{"compound": "gaseous Al(iPr)2⁺", "system": "cation of: diisopropylaluminium", "method": "ωB97M-V//ωB97X-D3(BJ)", "GS spin multiplicity": 1}
{"compound": "amorphous InGaZnO4 of low density (4.75 g/cm³)", "system": "O atom (bonded to 1 In, 1 Ga and 1 Zn; 2.89 Å from the defect) at interstitial H (charge -1; as H on metal; nearest metals Ga at 1.7 Å, Zn at 1.8 Å, Ga at 3.1 Å, In at 3.4 Å and In at 3.5 Å)", "method": "LAK on r²SCAN geometries", "remark": "such values missed their lab check; a learned potential made the glass; usually not the lowest form at this charge", "¹⁷O quadrupolar coupling constant C_Q [MHz]": 4.47}
{"compound": "aqueous cleavage of the Si-O bond of SiF3-OB(OH)3⁻ (a cluster model of borosilicate glass) by water", "system": "associative pathway in pure water, 3 extra explicit H2O", "method": "LC-ωPBE-D3(BJ)/SMD//B3LYP-D4", "remark": "this method missed its lab check", "G_rel of the product complex (25 °C, reference: infinitely separated reactants) [kJ mol⁻¹]": 0.6}
{"compound": "second transition state in the aqueous cleavage of the Si-O bond of Si(CH3)2(OH)-OSiH3 (a cluster model of a low-k organosilicate) by acid hydrolysis with H3O⁺", "system": "3 further explicit waters, etchant at 1 mol/L, associative path; at this point: Si-O breaks and H transfer", "method": "ωB97M-V/SMD//B3LYP-D4", "Wiberg bond index (WBI) for the Si-O bond to the departing group": 0.23, "IAO partial charge of the central Si [e]": 1.66, "intrinsic atomic orbital (IAO) charge of the departing oxygen [e]": -0.86}
{"compound": "In3Te4", "space_group": "R-3m", "system": "r2SCAN structure", "method": "r²SCAN with spin–orbit coupling + Boltzmann transport with a constant mean free path", "remark": "the same calculation in r2SCAN missed its lab check; without dispersion, so weakly bound layers or chains may lie too far apart; so anisotropic that a polycrystal's value can lie far from the mean", "n_H(295 K) from the magnitude of the mean Hall coefficient [×10²² cm⁻³]": 0.246, "Hall mobility at 295 K divided by the mean free path in nm [cm² V⁻¹ s⁻¹]": 5.95}
{"compound": "acid dissociation [Cu(NH₃)₂(H₂O)₄]²⁺ ⇌ [Cu(NH₃)₂(OH)(H₂O)₂]⁺ + H₂O + H⁺ in water", "method": "ωB97M-V/SMD//B3LYP-D4 with 12 explicit outer waters", "remark": "this method missed its lab check; the method's mean absolute error on like measurements is 1.6 log units", "dissociation constant (pKa, 25 °C)": 7.8, "Δ_rG° at 25 °C [kJ mol⁻¹]": 44.6}
{"compound": "iodine transfer from adsorbed SiHI to the Si-terminated TiSi(210) surface (b < c < a setting) to form adsorbed SiH", "method": "harmonic transition-state theory on optB88-vdW//rev-vdW-DF2", "remark": "the same calculation in rev-vdW-DF2 missed its lab check on barriers; the saddle has no imaginary mode on a rigid slab", "log10 k_fwd (s⁻¹) at 200 °C": 10.5, "log10 k_fwd (s⁻¹) at 300 °C": 10.9, "log10 k_fwd (s⁻¹) at 400 °C": 11.2, "log10 of the reverse reaction rate per site in s⁻¹ at unit coverages and 300 °C": 11.4}
{"compound": "monoclinic HfO2", "space_group": "P21/c", "system": "As on O's site, on the 4e site with 3 Hf + 1 O neighbours at a mean 2.19 Å", "method": "DD-RSH-CAM", "remark": "a further charge may be stable; this method missed its lab check", "q_max (stable charge states) [e]": 5, "lowest stable charge state [e]": -1}
{"compound": "a free-standing (001) film of 6 cation layers cut from monoclinic (P21/c) ZrO2", "system": "with 2 HF taken up on each face per 27 Å² cell", "method": "HSE06 on r²SCAN+rVV10 geometries", "remark": "this method missed its lab check; sensitive to the arrangement of H; the k-mesh can miss a band edge", "bulk-referenced ionization potential (average of the two surfaces) [eV]": 8.11}
{"compound": "gas-phase addition of BH₃ to MoOF₄ to form MoH(BH₂O)F₄", "method": "r²SCAN-D4//ωB97X-D3(BJ)", "remark": "not checked against measurements", "singlet TS enthalpy at 298 K with respect to the isolated reactants (step 1 of 2) [kJ mol⁻¹]": -4.7}
{"compound": "the gas-phase ion-pair formation e⁻ + IrCp(CNMe) → IrCp⁺ + CNMe⁻ (as loosely held pieces) + e⁻", "system": "CNMe: methyl isocyanide", "method": "ωB97M-V//ωB97X-D3(BJ)", "remark": "not checked against measurements; a ground state's spin is unsure", "thermochemical threshold at 0 K [eV]": 9.41}
{"compound": "tetragonal (P42/nmc) ZrO2 with Y on 3.12% of the cation sites and F on 1.56% of the anion sites", "system": "stress-free, one quasi-random Zr31YO63F cell", "method": "r²SCAN+rVV10", "remark": "not checked against measurements", "shortest lattice parameter of the pseudocubic cell [angstrom]": 5.092, "intermediate axis length of the pseudocubic unit cell [angstrom]": 5.092, "longest cell edge in the pseudocubic setting [angstrom]": 5.208}
{"compound": "H₂O₂ adsorbed on an α-cristobalite SiO₂(101) slab carrying 4.9 Si-CH₃ per nm²", "system": "undissociated, 0.61 molecules/nm²", "method": "RPBE-D3//r²SCAN+rVV10", "remark": "not checked against measurements", "energy of adsorption, negative when adsorption is favorable [eV]": -0.40}
{"compound": "AlH(CH₃)₂Cl* → AlH(CH₃)₂* + Cl* on the Al-terminated Al₃Ti(110) surface", "method": "harmonic transition-state theory on optB88-vdW//rev-vdW-DF2", "remark": "the same calculation in rev-vdW-DF2 missed its lab check on barriers", "log10 k_fwd (s⁻¹) at 200 °C": 10.2, "log10 k_fwd (s⁻¹) at 300 °C": 10.7, "log10 k_fwd (s⁻¹) at 400 °C": 11.0, "log10 of the reverse reaction rate per site in s⁻¹ at unit coverages and 300 °C": 11.3}
{"compound": "two-atom system of uncharged Be and Ir in free space", "system": "energetically lowest electronic state obtained", "method": "scalar-relativistic r²SCAN", "E(HOMO) at a distance of 0.45 Å [eV]": -3.48, "E(HOMO) at a distance of 0.5 Å [eV]": -3.56, "E(HOMO) at a distance of 0.6 Å [eV]": -3.73, "E(HOMO) at a distance of 0.7 Å [eV]": -3.93, "E(HOMO) at a distance of 0.8 Å [eV]": -4.12, "E(HOMO) at a distance of 0.9 Å [eV]": -4.32}
{"compound": "Au", "space_group": "Fm-3m", "system": "Pt on Au's site", "method": "DFT-r2SCAN", "relaxation volume in a 216-site supercell [Å³]": -2.8, "shortest defect–Au distance [angstrom]": 2.89, "net atomic charge of the Pt defect atom from Bader analysis [e]": -0.12}
{"compound": "the gas-phase dissociative ionization e⁻ + NS → N + S⁺ + 2 e⁻", "method": "CCSD(T)//ωB97X-D3(BJ)", "remark": "not checked against measurements", "thermochemical threshold at 0 K [eV]": 14.96}
{"compound": "aqueous half-reaction [VO(H2O)5]²⁺ + H⁺ + e⁻ ⇌ [V(OH)(H2O)5]²⁺", "method": "r²SCAN-D4/SMD//B3LYP-D4 with no outer waters", "remark": "the same calculation in ωB97M-V/SMD missed its lab check; the method's mean absolute error on like measurements is 0.26 V", "standard reduction potential vs. SHE [V]": 0.17}
{"compound": "Rh(CH3CH(CH2)CH3)F adsorbed on Al/Rh-terminated RhAl(110)", "method": "rev-vdW-DF2", "remark": "this method missed its lab check", "E_form using solid Rh and CH₄, HF and H₂ gases as references [eV]": 2.38}
{"compound": "aqueous [Cu(C₃H₄N₂)(OH)] complex", "system": "linear, singlet, ligand bound by 1 ring N, protonated at ring N; ligand, in any protonation state: pyrazole", "method": "ωB97M-V/SMD//B3LYP-D4 with 12 explicit outer waters", "total outer-water charge (IAO) [e]": -0.12}
{"compound": "2H-WSe₂", "space_group": "P6₃/mmc, No. 194", "system": "tantalum incorporated on the tungsten sublattice", "method": "DD-RSH-CAM", "remark": "this method missed its lab check", "q_max (stable charge states) [e]": 0.00, "lowest stable charge state [e]": -1}
{"compound": "two-atom system of uncharged Ni and As in free space", "system": "lowest-energy electronic solution found, vs. two non-interacting atoms", "method": "scalar-relativistic ωB97M-V", "remark": "not checked against measurements", "two-body interaction energy at 0.25 Å separation [eV]": 9516.4, "two-body interaction energy at 0.3 Å separation [eV]": 6243.7, "two-body interaction energy at 0.35 Å separation [eV]": 4192.6, "two-body interaction energy at 0.4 Å separation [eV]": 2834.6, "two-body interaction energy at 0.45 Å separation [eV]": 1987.3, "two-body interaction energy at 0.5 Å separation [eV]": 1443.2}
{"compound": "initial complex formed between RhCl(PF₃)₂ and SiH₂ in the gas phase en route to the insertion product Rh(SiH₂Cl)(PF₃)₂", "system": "in the singlet electronic state", "method": "r²SCAN-D4//ωB97X-D3(BJ)", "remark": "not checked against measurements", "ΔH_298 with respect to the isolated reactants [kJ mol⁻¹]": -235.2}
{"compound": "Ru(Me-amd)2 adsorbed on Ru(0001)", "system": "Me-amd: N,N'-dimethylacetamidinate", "method": "optB88-vdW//rev-vdW-DF2", "remark": "the same calculation in rev-vdW-DF2 missed its lab check", "E_form using solid Ru and CH₄, NH₃ and H₂ gases as references [eV]": 6.36}